First-principles data

Task: estimate the r2SCAN+rVV10 with HSE06 band edges result for the lanthanum (111)–thortveitite-structured scandium disilicate (111) interface.
Answer: barrier height ΦBn 1.21 eV

Q: What does r2SCAN with HSE06 band edges give for the HfNi₂Si₂/gallium nitride (0001̄) metal-semiconductor junction (remark: this method failed its lab check)?
A: The barrier height ΦBn is 0.16 eV and the barrier height ΦBp is 2.99 eV.

Experiment gives Pt on AlAs a Schottky barrier for electrons of 1 eV (298 K, vacuum-cleaved surface, photoresponse).
Task: estimate the r2SCAN with HSE06 band edges result for the platinum/aluminum arsenide (110) metal-semiconductor junction (remark: this method failed a lab check: a barrier's change between two contacts on one III–V crystal; this method failed a lab check: a barrier's change between two nitrides or other such compounds on Si or Ge).
Answer: barrier height ΦBn 1.04 eV and barrier height ΦBp 0.95 eV

Q: What does r2SCAN+rVV10 with HSE06 band edges give for Fm-3m VH2(111) on Pnma Sr2Ge(001) (remark: this method failed a lab check: a barrier's change between two metals on one substrate)?
A: The barrier height ΦBn is 0.37 eV and the barrier height ΦBp is 0.41 eV.